First-principles data

1. monoclinic CaZnCdGaAl (space group C2): r²SCAN atomic volume 20.5 A^3/atom
2. tetragonal ScAlN2 (space group P-4m2), under 8 GPa pressure: PBEsol atomic volume 11.8 A^3/atom